Calculated properties

- an O vacancy in amorphous In-Ga-Zn oxide (In:Ga:Zn = 2:1:2), 161-atom sample no. 3: HISS + transition-state theory with r2SCAN prefactors (remark: a learned potential made the glass; not checked against measurements) log10 of the defect diffusion coefficient in cm²/s at 100 °C, with the Fermi level at the CBM and trapping at charge 0 -22.6, log10 of the defect diffusion coefficient in cm²/s at 200 °C, with the Fermi level at the CBM and trapping at charge 0 -18.1, log10 of the defect diffusion coefficient in cm²/s at 300 °C, with the Fermi level at the CBM and trapping at charge 0 -15.1, log10 of the defect diffusion coefficient in cm²/s at 400 °C, with the Fermi level at the CBM and trapping at charge 0 -13.0
- missing oxygen atom in amorphous In-Ga oxide with an In-to-Ga atomic ratio of 1:2, 180-atom supercell, sample 6: r2SCAN + transition-state theory (remark: a learned potential made the glass; not checked against measurements; corrected for the glass's own relaxation) log10 of the defect diffusion coefficient in cm²/s for charge state +2 at 100 °C -22.2, log10 of the defect diffusion coefficient in cm²/s for charge state +2 at 200 °C -17.5, log10 of the defect diffusion coefficient in cm²/s for charge state +2 at 300 °C -14.4, log10 of the defect diffusion coefficient in cm²/s for charge state +2 at 400 °C -12.3